Simulation summary

Task: estimate the LDA (VWN) result for PtCuAl6 (P4/mmm).
Answer: computed bandgap energy 0.0 eV

Q: What does GGA-PBEsol give for Fe3CoMn2 (C2/m) (remark: doubtful)?
A: The mean bond length between the Mn site and its 12 nearest neighbours is 2.449 Å.